alpha-quartz SiO2 (space group P3_221), interstitial silicon, lowest-energy structure taken separately for each charge by HSE (remark: not checked against measurements) => lowest of the three principal elastic dipole components, charge +2, Fermi level pinned to the VBM (positive = lattice dilation) -2.4 eV, P2 (principal elastic dipole components ordered P1 ≤ P2 ≤ P3, positive = expansive), q = +2, EF = E_VBM 2.9 eV, highest principal component of the elastic dipole tensor, P_max (charge state +2, Fermi level at the valence band maximum, positive for expansion of the host) 9.9 eV
Si2N2O (space group Cmc2_1), substitutional phosphorus on the silicon site, lowest-energy structure taken separately for each charge by HSE (remark: not checked against measurements) => lowest of the three principal elastic dipole components, charge -1, Fermi level pinned to the VBM (positive = lattice dilation) -2.9 eV, P2 (principal elastic dipole components ordered P1 ≤ P2 ≤ P3, positive = expansive), q = -1, EF = E_VBM 5.6 eV, highest principal component of the elastic dipole tensor, P_max (charge state -1, Fermi level at the valence band maximum, positive for expansion of the host) 13.9 eV
InGaZnO4 (space group P2/m), Sc on Ga's site, with its cations ordered, in its lowest form at each charge by HSE (remark: not checked against measurements) => P_min (q = 0), lowest principal value of the elastic dipole tensor Pij (P > 0 for expansion) 5.2 eV, intermediate principal elastic dipole component, charge 0 (sign convention: positive = expansive) 7.0 eV, highest principal component of the elastic dipole tensor, P_max (charge state 0, positive for expansion of the host) 7.1 eV
Ru, substitutional copper by RPBE (remark: the same calculation in PBEsol missed its lab check) => lowest principal elastic dipole moment (positive sign: defect expands the lattice) -2.0 eV, second-largest principal component of the elastic dipole tensor (positive if the defect expands the lattice) -2.0 eV, largest principal value of the elastic dipole tensor (positive for lattice expansion) -1.0 eV
4H-SiC, substitutional phosphorus on the carbon site neighboring interstitial fluorine, lowest-energy structure taken separately for each charge by DD-r2SCAN (remark: not checked against measurements) => P_min (q = 0), lowest principal value of the elastic dipole tensor Pij (P > 0 for expansion) 27.5 eV, intermediate principal elastic dipole component, charge 0 (sign convention: positive = expansive) 29.2 eV, highest principal component of the elastic dipole tensor, P_max (charge state 0, positive for expansion of the host) 30.4 eV
MgO (space group Fm-3m), S on O's site, in its lowest form at each charge by HSE (remark: not checked against measurements) => lowest of the three principal elastic dipole components, charge +2, Fermi level pinned to the VBM (positive = lattice dilation) 12.3 eV, P2 (principal elastic dipole components ordered P1 ≤ P2 ≤ P3, positive = expansive), q = +2, EF = E_VBM 20.9 eV, highest principal component of the elastic dipole tensor, P_max (charge state +2, Fermi level at the valence band maximum, positive for expansion of the host) 33.1 eV
GaN, substitutional arsenic on the nitrogen site neighboring a nitrogen vacancy, ground-state configuration along the migration path by r²SCAN (remark: a rival form or path lies close; not checked against measurements) => lowest of the three principal elastic dipole components, charge +1, Fermi level pinned to the VBM (positive = lattice dilation) 15.4 eV, P2 (principal elastic dipole components ordered P1 ≤ P2 ≤ P3, positive = expansive), q = +1, EF = E_VBM 21.0 eV, highest principal component of the elastic dipole tensor, P_max (charge state +1, Fermi level at the valence band maximum, positive for expansion of the host) 22.2 eV
alpha-Al2O3 (space group R-3c), interstitial F, in the lowest form on its migration path by r²SCAN (remark: not checked against measurements) => lowest of the three principal elastic dipole components, charge -1, Fermi level pinned to the VBM (positive = lattice dilation) 1.0 eV, P2 (principal elastic dipole components ordered P1 ≤ P2 ≤ P3, positive = expansive), q = -1, EF = E_VBM 20.5 eV, highest principal component of the elastic dipole tensor, P_max (charge state -1, Fermi level at the valence band maximum, positive for expansion of the host) 20.5 eV
AlN, substitutional carbon on the nitrogen site neighboring a nitrogen vacancy, lowest-energy structure taken separately for each charge by HSE (remark: not checked against measurements) => lowest of the three principal elastic dipole components, charge +1, Fermi level pinned to the VBM (positive = lattice dilation) 6.7 eV, P2 (principal elastic dipole components ordered P1 ≤ P2 ≤ P3, positive = expansive), q = +1, EF = E_VBM 6.8 eV, highest principal component of the elastic dipole tensor, P_max (charge state +1, Fermi level at the valence band maximum, positive for expansion of the host) 10.8 eV
β-Ga2O3 (space group C2/m), Pb on Ga's site, in its lowest form at each charge by HSE (remark: not checked against measurements) => lowest of the three principal elastic dipole components, charge +1, Fermi level pinned to the VBM (positive = lattice dilation) 10.2 eV, P2 (principal elastic dipole components ordered P1 ≤ P2 ≤ P3, positive = expansive), q = +1, EF = E_VBM 12.2 eV, highest principal component of the elastic dipole tensor, P_max (charge state +1, Fermi level at the valence band maximum, positive for expansion of the host) 14.1 eV
ferroelectric orthorhombic HfO2, substitutional carbon on the oxygen site neighboring substitutional silicon on the hafnium site, lowest-energy structure taken separately for each charge by DD-r2SCAN (remark: not checked against measurements) => lowest of the three principal elastic dipole components, charge +2, Fermi level pinned to the VBM (positive = lattice dilation) -15.6 eV, P2 (principal elastic dipole components ordered P1 ≤ P2 ≤ P3, positive = expansive), q = +2, EF = E_VBM -5.6 eV, highest principal component of the elastic dipole tensor, P_max (charge state +2, Fermi level at the valence band maximum, positive for expansion of the host) 17.4 eV
C-type Y2O3, substitutional germanium on the yttrium site, lowest-energy structure taken separately for each charge by DD-r2SCAN (remark: not checked against measurements) => lowest of the three principal elastic dipole components, charge -1, Fermi level pinned to the VBM (positive = lattice dilation) 2.9 eV, P2 (principal elastic dipole components ordered P1 ≤ P2 ≤ P3, positive = expansive), q = -1, EF = E_VBM 6.1 eV, highest principal component of the elastic dipole tensor, P_max (charge state -1, Fermi level at the valence band maximum, positive for expansion of the host) 8.2 eV
wurtzite BeO (space group P63mc), vacancy of O, in its lowest form at each charge by r²SCAN (remark: not checked against measurements) => lowest of the three principal elastic dipole components, charge +2, Fermi level pinned to the VBM (positive = lattice dilation) 4.7 eV, P2 (principal elastic dipole components ordered P1 ≤ P2 ≤ P3, positive = expansive), q = +2, EF = E_VBM 4.7 eV, highest principal component of the elastic dipole tensor, P_max (charge state +2, Fermi level at the valence band maximum, positive for expansion of the host) 14.2 eV
baddeleyite (ZrO2), substitutional lithium on the zirconium site, lowest-energy structure taken separately for each charge by DD-r2SCAN (remark: not checked against measurements) => lowest of the three principal elastic dipole components, charge -1, Fermi level pinned to the VBM (positive = lattice dilation) -7.5 eV, P2 (principal elastic dipole components ordered P1 ≤ P2 ≤ P3, positive = expansive), q = -1, EF = E_VBM 0.8 eV, highest principal component of the elastic dipole tensor, P_max (charge state -1, Fermi level at the valence band maximum, positive for expansion of the host) 10.1 eV
theta-TaN, substitutional zinc on the tantalum site by GGA-PBEsol (remark: not checked against measurements) => lowest principal elastic dipole moment (positive sign: defect expands the lattice) -6.2 eV, second-largest principal component of the elastic dipole tensor (positive if the defect expands the lattice) 1.2 eV, largest principal value of the elastic dipole tensor (positive for lattice expansion) 1.2 eV
MnP-type NiSi (space group Pnma), Rh on Ni's site by GGA-PBEsol (remark: not checked against measurements) => lowest principal elastic dipole moment (positive sign: defect expands the lattice) 4.2 eV, second-largest principal component of the elastic dipole tensor (positive if the defect expands the lattice) 5.2 eV, largest principal value of the elastic dipole tensor (positive for lattice expansion) 6.3 eV